First-principles data

r2SCAN gives Al on Zr's site next to Cl on O's site in monoclinic ZrO2 (P21/c) (charge 0, on the O site with 3 Zr at 2.05 to 2.16 Å) a Bader charge of Zr (one atom 3.3 Å from the defect's centre) of 2.62 e, a Bader charge of O (one atom 3.3 Å from the defect's centre) of -1.36 e, a Bader charge of Zr (one atom 3.5 Å from the defect's centre) of 2.60 e, a Bader charge of O (one atom 3.6 Å from the defect's centre) of -1.30 e, a Bader charge of O (one atom 3.8 Å from the defect's centre) of -1.35 e and a Bader charge of O (one atom 3.9 Å from the defect's centre) of -1.30 e.
r2SCAN predicts that vacancy-mediated zirconium diffusion in TaB2 (P6/mmm, no. 191) (substituting for Ta, as a complex with a vacant Ta site) has a Bader charge of Zr (at the transition state) of 1.53 e, a magnetic moment of Zr (at the transition state) of 0 μB, a relaxation volume (at the transition state) of 5.1 Å³, a shortest Zr-B distance (at the transition state) of 2.18 Å and a shortest Zr-Ta distance (at the transition state) of 2.79 Å.